Calculated properties

formula & case & method & remark & result \\
\hline
amorphous indium gallium zinc oxide with an atomic ratio of In:Ga:Zn = 3:1:1 & In atom (bonded to 4 O; to 5 O without the defect; 2.50 Å from the defect) at an O vacancy (charge +2; the missing O was bonded to 4 In; nearest metals In at 2.2 Å, In at 2.5 Å, In at 2.6 Å, In at 2.7 Å and In at 3.1 Å) & r2SCAN & not checked against measurements; a learned potential made the glass; without the cell's charged background, about 0.2 eV higher per unit of positive charge; with the core hole its sign may differ & initial-state In 1s core-level binding energy shift relative to the In average in the defect-free film 0.91 eV; In 1s BE shift (initial state only, same atom, defective minus pristine) 0.41 eV \\
InGaZnO$_4$ (amorphous, quench rate = 3 K/ps) & In atom (with a share of the trapped electrons; neighbours O at 2.12, 2.22, 2.27 and 2.33 Å; nearest metal In at 2.86 Å; 1.78 Å from the defect) at an O vacancy holding one H (charge -1; as H on metal; the missing O was bonded to 2 In and 1 Zn; nearest metals In at 1.8 Å, In at 1.9 Å, Zn at 2.2 Å, Ga at 3.3 Å and Zn at 3.5 Å) & r2SCAN & not checked against measurements; a learned potential made the glass; it may ionize in a larger cell; metals trap two of the electrons, and in HSE06 such forms are almost never as stable as charge +1; without the cell's charged background, about 0.2 eV higher per unit of positive charge; with the core hole its sign may differ & initial-state In 1s core-level binding energy shift relative to the In average in the defect-free film 0.14 eV; In 1s BE shift (initial state only, same atom, defective minus pristine) 0.15 eV \\
amorphous indium-gallium oxide (1:2 In:Ga) & In atom (bonded to 6 O; 3.78 Å from the defect) at an O vacancy (charge 0; the missing O was bonded to 2 In and 2 Ga; nearest metals In at 1.8 Å, Ga at 2.1 Å, Ga at 2.1 Å, In at 2.6 Å and Ga at 3.3 Å) & r2SCAN & not checked against measurements; a learned potential made the glass; with the core hole its sign may differ & initial-state In 1s core-level binding energy shift relative to the In average in the defect-free film -0.52 eV; In 1s BE shift (initial state only, same atom, defective minus pristine) -0.10 eV \\
amorphous indium-zinc oxide (5:1 In:Zn) & In atom (bonded to 5 O; 3.91 Å from the defect) at interstitial H (charge -1; as a hydroxyl; nearest metals Zn at 2.2 Å, In at 2.3 Å, In at 2.6 Å, In at 2.8 Å and In at 3.4 Å) & r2SCAN & not checked against measurements; a learned potential made the glass; it may ionize in a larger cell; metals trap two of the electrons, and in HSE06 such forms are almost never as stable as charge +1; without the cell's charged background, about 0.2 eV higher per unit of positive charge; with the core hole its sign may differ & initial-state In 1s core-level binding energy shift relative to the In average in the defect-free film 0.10 eV; In 1s BE shift (initial state only, same atom, defective minus pristine) 0.07 eV \\
amorphous indium-gallium oxide (2:1 In:Ga) & In atom (bonded to 6 O; 3.85 Å from the defect) at an O vacancy holding one H (charge +1; as H on metal; the missing O was bonded to 4 In; nearest metals In at 2.2 Å, In at 2.2 Å, In at 2.5 Å, In at 2.6 Å and Ga at 3.6 Å) & r2SCAN & not checked against measurements; a learned potential made the glass; without the cell's charged background, about 0.2 eV higher per unit of positive charge; with the core hole its sign may differ & initial-state In 1s core-level binding energy shift relative to the In average in the defect-free film -0.29 eV; In 1s BE shift (initial state only, same atom, defective minus pristine) -0.01 eV \\
amorphous indium-zinc oxide (2:1 In:Zn) & In atom (bonded to 6 O; 3.78 Å from the defect) at interstitial H (charge -1; as a hydroxyl; nearest metals Zn at 2.4 Å, Zn at 2.5 Å, In at 2.7 Å, In at 2.8 Å and In at 3.0 Å) & r2SCAN & not checked against measurements; a learned potential made the glass; metals trap two of the electrons, and in HSE06 such forms are almost never as stable as charge +1; includes a lasting rearrangement of the glass; without the cell's charged background, about 0.2 eV higher per unit of positive charge; with the core hole its sign may differ & initial-state In 1s core-level binding energy shift relative to the In average in the defect-free film 0.14 eV; In 1s BE shift (initial state only, same atom, defective minus pristine) -0.07 eV \\
amorphous indium gallium zinc oxide with an atomic ratio of In:Ga:Zn = 2:3:1 & In atom (neighbours O at 2.08, 2.11, 2.13, 2.13, 2.38 and 2.41 Å; nearest metal Ga at 3.05 Å), quenched structure 5, no defects & r2SCAN & not checked against measurements; a learned potential made the glass & initial-state In 1s core-level binding energy shift relative to the In average in the defect-free film 0.01 eV \\
amorphous indium-gallium oxide (3:1 In:Ga) & In atom (bonded to 6 O; 3.93 Å from the defect) at an O vacancy holding one H (charge -1; as H on metal; the missing O was bonded to 4 In; nearest metals In at 1.7 Å, In at 2.3 Å, In at 2.4 Å, In at 2.7 Å and In at 3.2 Å) & r2SCAN & not checked against measurements; a learned potential made the glass; it may ionize in a larger cell; metals trap two of the electrons, and in HSE06 such forms are almost never as stable as charge +1; without the cell's charged background, about 0.2 eV higher per unit of positive charge; with the core hole its sign may differ & initial-state In 1s core-level binding energy shift relative to the In average in the defect-free film 0.08 eV; In 1s BE shift (initial state only, same atom, defective minus pristine) -0.16 eV \\
amorphous indium gallium zinc oxide with an atomic ratio of In:Ga:Zn = 5:1:6 & In atom (with a share of the trapped electrons; neighbours O at 2.10, 2.29 and 2.31 Å; nearest metal In at 3.26 Å; 1.68 Å from the defect) at an O vacancy with one H 3.2 Å away (charge -1; as H on metal; the missing O was bonded to 1 In, 1 Ga and 1 Zn; the metals nearest to the vacant site are In at 1.7 Å, In at 2.0 Å, In at 2.3 Å, Zn at 2.3 Å and Zn at 3.7 Å) & r2SCAN & not checked against measurements; a learned potential made the glass; the structure isn't a minimum in HSE06; metals trap two of the electrons, and in HSE06 such forms are almost never as stable as charge +1; without the cell's charged background, about 0.2 eV higher per unit of positive charge; with the core hole its sign may differ & initial-state In 1s core-level binding energy shift relative to the In average in the defect-free film 0.45 eV; In 1s BE shift (initial state only, same atom, defective minus pristine) 0.10 eV \\
amorphous indium-zinc oxide (1:2 In:Zn) & In atom (neighbours O at 2.08, 2.13, 2.18, 2.19, 2.25 and 2.31 Å; nearest metal Zn at 3.04 Å), quenched structure 6, no defects & r2SCAN & not checked against measurements; a learned potential made the glass & initial-state In 1s core-level binding energy shift relative to the In average in the defect-free film -0.32 eV \\
amorphous indium gallium zinc oxide with an atomic ratio of In:Ga:Zn = 3:2:1 & In atom (bonded to 6 O; 3.71 Å from the defect) at interstitial H (charge -1; as H on metal; nearest metals Ga at 1.6 Å, Ga at 2.9 Å, In at 3.0 Å, Zn at 3.5 Å and Ga at 3.5 Å) & r2SCAN & not checked against measurements; a learned potential made the glass; usually not the lowest form at this charge; without the cell's charged background, about 0.2 eV higher per unit of positive charge; with the core hole its sign may differ & initial-state In 1s core-level binding energy shift relative to the In average in the defect-free film 0.03 eV; In 1s BE shift (initial state only, same atom, defective minus pristine) 0.06 eV \\
amorphous In-Ga-Zn oxide (In:Ga:Zn = 10:1:1) & In atom (bonded to 5 O; 3.66 Å from the defect) at an O vacancy (charge +2; the missing O was bonded to 2 In and 1 Zn; nearest metals In at 2.4 Å, Zn at 2.5 Å, In at 2.6 Å, In at 3.3 Å and In at 3.6 Å) & r2SCAN & not checked against measurements; a learned potential made the glass; the structure isn't a minimum in HSE06; includes a lasting rearrangement of the glass; without the cell's charged background, about 0.2 eV higher per unit of positive charge; with the core hole its sign may differ & initial-state In 1s core-level binding energy shift relative to the In average in the defect-free film -0.07 eV; In 1s BE shift (initial state only, same atom, defective minus pristine) -0.12 eV \\
amorphous indium-gallium oxide (1:1 In:Ga) & In atom (bonded to 5 O; to 6 O without the defect; 2.69 Å from the defect) at an O vacancy holding one H (charge +1; as H on metal; the missing O was bonded to 3 In and 1 Ga; nearest metals Ga at 1.9 Å, In at 2.3 Å, In at 2.6 Å, In at 2.7 Å and Ga at 3.6 Å) & r2SCAN & not checked against measurements; a learned potential made the glass; without the cell's charged background, about 0.2 eV higher per unit of positive charge; with the core hole its sign may differ & initial-state In 1s core-level binding energy shift relative to the In average in the defect-free film 0.33 eV; In 1s BE shift (initial state only, same atom, defective minus pristine) 0.12 eV \\
In$_2$O$_3$ (amorphous) & In atom (with a share of the trapped electrons; neighbours O at 2.07, 2.19 and 2.27 Å; nearest metal In at 3.05 Å; 4.07 Å from the defect) at interstitial H (charge -1; as a hydroxyl; nearest metals In at 2.6 Å, In at 2.7 Å, In at 2.8 Å, In at 2.8 Å and In at 2.9 Å) & r2SCAN & not checked against measurements; a learned potential made the glass; metals trap two of the electrons, and in HSE06 such forms are almost never as stable as charge +1; includes a lasting rearrangement of the glass; without the cell's charged background, about 0.2 eV higher per unit of positive charge; with the core hole its sign may differ & initial-state In 1s core-level binding energy shift relative to the In average in the defect-free film 0.46 eV; In 1s BE shift (initial state only, same atom, defective minus pristine) 0.23 eV \\
amorphous indium gallium zinc oxide with an atomic ratio of In:Ga:Zn = 1:1:2 & In atom (bonded to 5 O; 2.26 Å from the defect) at an O vacancy (charge +2; the missing O was bonded to 2 In and 2 Zn; nearest metals Zn at 1.8 Å, In at 2.3 Å, In at 2.3 Å, Zn at 2.8 Å and Ga at 3.3 Å) & r2SCAN & not checked against measurements; a learned potential made the glass; without the cell's charged background, about 0.2 eV higher per unit of positive charge; with the core hole its sign may differ & initial-state In 1s core-level binding energy shift relative to the In average in the defect-free film 0.31 eV; In 1s BE shift (initial state only, same atom, defective minus pristine) -0.02 eV \\
amorphous indium gallium zinc oxide with an atomic ratio of In:Ga:Zn = 4:1:1 & In atom (neighbours O at 2.04, 2.09, 2.11, 2.21 and 2.38 Å; nearest metal Zn at 3.13 Å; 2.57 Å from the defect) at interstitial H (charge +1; as a hydroxyl; nearest metals In at 2.6 Å, In at 2.7 Å, In at 2.7 Å, In at 3.0 Å and In at 3.1 Å) & r2SCAN & not checked against measurements; a learned potential made the glass; without the cell's charged background, about 0.2 eV higher per unit of positive charge; with the core hole its sign may differ & initial-state In 1s core-level binding energy shift relative to the In average in the defect-free film 0.35 eV; In 1s BE shift (initial state only, same atom, defective minus pristine) 0.56 eV \\
amorphous indium gallium zinc oxide with an atomic ratio of In:Ga:Zn = 2:1:2 & In atom (with a share of the trapped electrons; neighbours O at 2.15, 2.18, 2.26, 2.28 and 2.41 Å; nearest metal In at 2.98 Å; 2.29 Å from the defect) at an O vacancy holding one H (charge -1; as H on metal; the missing O was bonded to 3 In and 1 Zn; nearest metals In at 1.8 Å, In at 2.2 Å, Zn at 2.2 Å, In at 2.3 Å and Zn at 3.7 Å) & r2SCAN & not checked against measurements; a learned potential made the glass; it may ionize in a larger cell; metals trap two of the electrons, and in HSE06 such forms are almost never as stable as charge +1; without the cell's charged background, about 0.2 eV higher per unit of positive charge; with the core hole its sign may differ & initial-state In 1s core-level binding energy shift relative to the In average in the defect-free film 0.40 eV; In 1s BE shift (initial state only, same atom, defective minus pristine) 0.12 eV \\
amorphous indium-zinc oxide (1:3 In:Zn) & In atom (bonded to 5 O; 3.53 Å from the defect) at interstitial H (charge -1; as H on metal; nearest metals Zn at 1.6 Å, Zn at 1.7 Å, Zn at 2.7 Å, In at 2.9 Å and Zn at 3.2 Å) & r2SCAN & not checked against measurements; a learned potential made the glass; usually not the lowest form at this charge; includes a lasting rearrangement of the glass; without the cell's charged background, about 0.2 eV higher per unit of positive charge; with the core hole its sign may differ & initial-state In 1s core-level binding energy shift relative to the In average in the defect-free film 0.17 eV; In 1s BE shift (initial state only, same atom, defective minus pristine) 0.08 eV \\
amorphous In-Zn oxide (In:Zn = 1:1) & In atom (bonded to 6 O; 2.70 Å from the defect) at interstitial H (charge +1; as a hydroxyl; nearest metals In at 2.4 Å, Zn at 2.4 Å, In at 2.7 Å, Zn at 2.7 Å and In at 2.7 Å) & r2SCAN & not checked against measurements; a learned potential made the glass; without the cell's charged background, about 0.2 eV higher per unit of positive charge; with the core hole its sign may differ & initial-state In 1s core-level binding energy shift relative to the In average in the defect-free film -0.12 eV; In 1s BE shift (initial state only, same atom, defective minus pristine) 0.26 eV \\
amorphous indium gallium zinc oxide with an atomic ratio of In:Ga:Zn = 1:2:1 & In atom (bonded to 5 O and 1 H; to 5 O without the defect; 1.87 Å from the defect) at an O vacancy holding one H (charge +1; as H on metal; the missing O was bonded to 1 In and 2 Zn; nearest metals Zn at 1.9 Å, In at 1.9 Å, Zn at 1.9 Å, Ga at 3.5 Å and Ga at 3.7 Å) & r2SCAN & not checked against measurements; a learned potential made the glass; includes a lasting rearrangement of the glass; without the cell's charged background, about 0.2 eV higher per unit of positive charge; with the core hole its sign may differ & initial-state In 1s core-level binding energy shift relative to the In average in the defect-free film 0.36 eV; In 1s BE shift (initial state only, same atom, defective minus pristine) 0.06 eV \\